{"compound": "In8SeS7", "space_group": "#6", "system": "Cl at the S position (Cl_{S}) (site 4 of 7), on 1 of 14 sublattice sites", "method": "r2SCAN", "a-axis length [Å]": 4.489, "cell parameter along the b axis [Å]": 4.002, "c lattice constant [Å]": 22.00, "⟨d⟩ from the doped site to its 3 NNs [Å]": 2.802, "volumetric strain based on volume per atom [%]": -2.031}
{"compound": "BaPdAg2(11-20)", "space_group": "#166", "system": "9.3-Å-thick slab", "method": "HSE06", "theoretical energy band gap [eV]": 0.00}
{"compound": "BaPtZn", "space_group": "#187", "method": "PBEsol", "density of electronic states g(E) within roughly 0.2 eV on either side of the Fermi level [states/eV per atom]": 0.370, "mean carrier speed at the Fermi energy [10⁵ m/s]": 5.329, "isotropic shear modulus μ (Hill approximation) [GPa]": 20.21, "VRH-averaged elastic modulus E [GPa]": 54.52, "stiffness matrix element C11 [GPa]": 102.8, "stiffness matrix element C12 [GPa]": 72.22}
{"compound": "Cd6SSe3Te2", "space_group": "Pm", "system": "Sb substituting for Te (site 1 of 2), 1 in 8", "method": "r2SCAN", "remark": "doubtful", "theoretical largest E_g near the Fermi energy [eV]": 0.229}
{"compound": "Sc6ZrS8", "space_group": "Fm-3m", "method": "MS0", "density of electronic states g(E) within roughly 0.4 eV on either side of the Fermi level [states/eV per atom]": 0.470}
{"compound": "Sc3NiZn2(110)", "space_group": "#123", "system": "9.1-Å-thick slab", "method": "LDA", "density of electronic states g(E) within roughly 0.2 eV on either side of the Fermi level [states/eV per atom]": 0.914}
{"compound": "Pd3NiZn2(010)", "space_group": "#65", "system": "19.0-Å-thick slab", "method": "r2SCAN", "magnetic moment per atom [μ_B/atom]": 0.15}
{"compound": "CsSn2Br5", "space_group": "#69", "system": "neutral Sn vacancy (V_{Sn}), 32-atom simulation cell, with respect to the elemental phases", "method": "PET-OMat-S (machine-learned potential)", "formation energy E_f [eV]": 1.97}